Calculated properties

| Crystal | Symmetry | System | Theory | Remark | Result |
|---|---|---|---|---|---|
| monoclinic Ag2Hg4InGaSe8 | Pm | - | PET-OMat-S (machine-learned potential) | - | bulk modulus B_0 43 GPa |
| Fe2Co2Ge | - | (0001) film, about 12 Å thick (on the ordered crystal's own axes) | GAM | - | net spin moment 1.7 μB per atom |
| SiBiTe3 | - | Sn substitutional on Bi (SnBi) in a sheet, 1 in 6 | r2SCAN+rVV10 | doubtful: it includes the strain energy of another functional's geometry | ΔE_sub 0.3 eV |
| tetragonal ordered W1.5Mo0.5Cr | P4/mmm | (110) slab, 6.5 Å film | LDA | - | electronic density of states near the Fermi level (within about 0.2 eV) 1.009 states/eV per atom |